Computed values

According to r2SCAN with semicore states, an In atom (bonded to 5 O at 2.07 to 2.27 Å) in a-InGaZnO$_{4}$ (low density, 4.75 g/cc) (pristine structure from quench run 3) (remark: such values missed their lab check, which had only other elements; a learned potential made the glass) has a ¹¹⁵In NQCC (C_Q) of -235 MHz.